Calculated properties

alpha-CaF$_2$, complex formed by a Ca vacancy and a La substitutional on Ca, net charge -1 e by DFT-r2SCAN => Bader charge of Ca (mean over 3 atoms 5.0 Å from the defect's centre) 1.69 e